First-principles data

With rev-vdW-DF2//r²SCAN+rVV10, we obtain for the reaction HCl(g) → HCl(surface, split or whole) on initially clean, siloxane-capped alpha-quartz SiO$_2$(0001) after adsorption of 3.5 × 10¹⁴ HCl molecules/cm² (surface unit cell of 1.44 nm²) (remark: not checked against measurements; a rebuilt layer, which a real surface needn't reach) an average ΔE of reaction over the coverage range from 2.8 per nm² to the present coverage of -0.86 eV. Calculations on the reaction HCl(g) → HCl(surface, split or whole) on hydroxyl-covered (111) facet of bixbyite-structured Y$_2$O$_3$ carrying 3.1 bridged OH groups per square nanometer, after taking up 2.1 HCl per square nanometer (surface unit cell of 1.94 nm²) with rev-vdW-DF2//r²SCAN+rVV10 (remark: not checked against measurements; a rebuilt layer, which a real surface needn't reach) yield a mean reaction energy between zero coverage and this coverage of -2.31 eV and an average ΔE of reaction over the coverage range from 1.0 per nm² to the present coverage of -2.16 eV.